ferroelectric orthorhombic HfO2, Ti on the Hf site, charge -1, spin 1/2, about C1 symmetry, nucleus: Ti with 7 O at 2.03 to 2.39 Å, part of the defect and with the most spin
functional: hybrid DFT (HSE06)
remark: transition-metal guests' couplings missed their lab check; much of the isotropic part may be the PAW potential's error; the electron may be partly the host's own; the orbital term is left out, and may be large
A_iso(⁴⁷Ti): 44.4 MHz

4H-SiC (P63mc), Sc on the Si site adjacent to Cl on the C site, ground-state structure at each charge state q
functional: hybrid DFT (HSE06)
remark: not checked against measurements
variation in defect formation energy with Fermi level at the top of the valence band, charge state +2, isotropic volume change of -1.5%: 402 meV
variation in defect formation energy with Fermi level at the top of the valence band, charge state +2, isotropic volume change of +1.5%: -395 meV
ΔE_form (-2% biaxial strain, (001) plane, q = +2, EF at VBM): 1470 meV
ΔE_form (+2% biaxial strain, (001) plane, q = +2, EF at VBM): -1092 meV
formation enthalpy change of the defect in charge state +2 with uniaxial loading along [100] to -1% strain, preferred orientation, Fermi energy at the valence-band edge: 385 meV
formation enthalpy change of the defect in charge state +2 with uniaxial loading along [100] to +1% strain, preferred orientation, Fermi energy at the valence-band edge: -189 meV

gas-phase formation of Nb(PH2)F4 and HF from NbF5 and PH3 by protonolysis
functional: transition-state theory with Eckart tunneling on r2SCAN-D4//ωB97X-D3(BJ)
remark: the same calculation in ωB97M-V missed its lab check on rates
log10 k_HPL at 100 °C (k in cm³/molecule/s): -28.8
log10 k_HPL at 200 °C (k in cm³/molecule/s): -25.5
log10 k_HPL at 300 °C (k in cm³/molecule/s): -23.3
log10 k_HPL at 400 °C (k in cm³/molecule/s): -21.7

amorphous In-Ga oxide (In:Ga = 1:5), O atom (bonded to 1 In and 2 Ga; 2.91 Å from the defect) at interstitial H (charge -1; as a hydroxyl; nearest metals In at 2.5 Å, Ga at 2.6 Å, Ga at 2.6 Å, In at 3.0 Å and Ga at 3.2 Å)
functional: DFT (r2SCAN)
remark: such values missed their lab check; a learned potential made the glass; metals trap two of the electrons, and in HSE06 such forms are almost never as stable as charge +1
¹⁷O QCC (C_Q): 5.91 MHz
quadrupolar asymmetry parameter ηQ: 0.24

amorphous InGaZnO4 with a surface OH density of 6.9 nm⁻², band of the bend of OH bonded to Sn (one mode per cell) at the reacting site after the step O-SnMe3* + H2O → O-SnMe2(OH)* + CH4 (earlier: SnMe4 binds at O-H and loses Me as CH4), simulation cell of 1.2 nm²
functional: r2SCAN+rVV10
remark: not checked against measurements; one small patch, and a learned potential made the glass; the product may have lower forms
infrared band strength per cell for out-of-plane polarisation: 0.1 km/mol

hydrolysis of the Si–O bond of Si(CH3)(OH)2-OSiH3 (a low-k organosilicate cluster model) in aqueous solution, +2 explicit H2O, pure H2O, associative
functional: ωB97M-V/SMD//B3LYP-D4
remark: this method missed its lab check
E_elec(RC) rel. to isolated reactants: -42.1 kJ/mol
electronic energy of the first transition structure (Si–O formation accompanied by 2 H transfers) measured from the reactants at infinite separation: 51.5 kJ/mol
electronic energy of the first intermediate (adduct) relative to the separated reactants: 49.9 kJ/mol
ΔE(TS2, H transfer) relative to separated reactants: 50.4 kJ/mol
Eel(INT2, adduct) − Eel(separated reactants): 10.7 kJ/mol
electronic energy of the third TS with respect to the isolated reactants, Si-O bond cleavage coupled with transfer of 3 H: 54.5 kJ/mol

6-atom Re cluster supported on α-cristobalite SiO2(101) with a single-silanol density of 4.9 nm⁻², minimum-energy piled-up or vertical arrangement
functional: r2SCAN+rVV10
remark: may include a change of the surface itself
minimum Re-Re interatomic distance in the cluster: 2.40 angstrom
shortest bond length to surface O: 2.20 angstrom
cluster net charge from Bader analysis: 0.03 e
μ_spin(cluster), Hirshfeld: 2.0 μB
cluster adhesion energy referenced to the unrelaxed gas-phase cluster in its supported shape (positive means bound): 3.49 eV

Al(CH3CH(CH2)CH3)Cl on the Al/Ru-terminated RuAl(110) surface
functional: rev-vdW-DF2
net charge of the adsorbed species by Bader analysis: 0.48 e
work function change upon adsorption at one adsorbate per 1.01 nm²: -0.35 eV
upper end of the adsorbate's harmonic vibrational spectrum: 3003 cm⁻¹

Ru(0001), with a quarter layer of O in hcp hollows (2×2), band of the Ru-O stretch of O bonded to three Ru and Ti (the lower in wavenumber of 2 such; 2 modes per cell) at the reacting site after the step Ti(NMe2)4 → Ti(NMe2)3* + NMe2*, 1.0 nm² cell
functional: DFT (PBEsol)
remark: such values missed their lab check in r2SCAN+rVV10; the product may have lower forms
ω_harm (intensity-weighted mean): 424 cm⁻¹

ordered Ga0.25Al0.75P (P-43m), Ta on the Ga site, ordered alloy
functional: DD-RSH-CAM
0–0 transition energy for hole capture starting from charge state 0: 1.29 eV
relaxation energy E_rel (hole capture, initial charge 0): 0.15 eV
mean phonon energy Eph for capture of a hole by the 0 charge state: 47 meV
HR factor S, lower limit (h⁺ capture, charge state 0): 3.1
classical energy barrier for hole capture by multiphonon emission at charge 0: 2.23 eV
PL peak position for radiative hole capture by the 0 charge state: 1.14 eV

bare Al(111) surface, ordered monolayer of the thiol C2H6S (R-SH → RS* + ½ H2, R = ethyl), areal density 3.63 nm⁻², 1-molecule supercell
functional: rev-vdW-DF2
remark: this kind of calculation missed its lab check
film thickness from the topmost atom of the uncoated substrate to the topmost atom of the monolayer, ignoring hydrogen: 3.8 angstrom

gaseous GeMe2(CF3), name: dimethyl(trifluoromethyl)germanium
functional: G0W0@ωB97X-D3(BJ)//ωB97X-D3(BJ)
remark: not checked against measurements
ionization energy of occupied level 1, counted from the highest, degenerate levels grouped: 8.6 eV
ionization energy of occupied level 2, counted from the highest, degenerate levels grouped: 11.2 eV
ionization energy of occupied level 3, counted from the highest, degenerate levels grouped: 11.3 eV
ionization energy of occupied level 4, counted from the highest, degenerate levels grouped: 11.5 eV
ionization energy of occupied level 5, counted from the highest, degenerate levels grouped: 11.6 eV
ionization energy of occupied level 6, counted from the highest, degenerate levels grouped: 14.6 eV

normal As-As bond close to the interface between Al2O3 and the As-terminated GaAs(001) surface, 1.5 Å into the GaAs from interface 2, the lower As-terminated (001) face of GaAs against Al2O3, total charge 0, reaction: among the atoms of As-As + H2, a step that breaks As-As, As-H, As-H, O-Al and Al-H and forms As-H, As-H and As-H
functional: r2SCAN+rVV10
remark: one path at one site in one model; not checked against measurements
initial-state energy relative to the isolated neutral site and gas-phase H2: 0.08 eV
EFS − E(site⁰) − E(H2, gas): -0.24 eV

hydroxylated alpha-phase Al2O3(1-102) carrying 4.1 on-top OH and 4.1 bridging OH per nm², etch step *Al + *OH + HF(g) + NH3(g) → *Al-F + H2O(g) + NH3(g) (HF turning OH into H2O, with NH3 as the proton's relay), in-plane cell area of 1.22 nm²
functional: r2SCAN+rVV10
remark: the saddle covers only a later part of the step
theoretical transition-state bandgap of the thin slab with surface states: 5.06 eV

CoSi (P213), interstitial Br diffusion, on the way Br takes a site of Co and pushes that atom out, at the highest saddle for diffusion in three dimensions, Br next to 2 Co and 3 Si, host Co/Si displaced off the lattice sites
functional: DFT (r2SCAN)
q_Bader(Br): -0.85 e
Br Bader volume: 15.2 Å^3

aluminum substituting for silicon at the (211) twin boundary in C11b MoSi2, solute coverage of one atom per 0.85 nm²
functional: DFT (r2SCAN)
remark: not checked against measurements
surface binding energy of the solute with respect to a substitutional site in bulk MoSi2, solute left in place on cleavage, negative for binding: 0.08 eV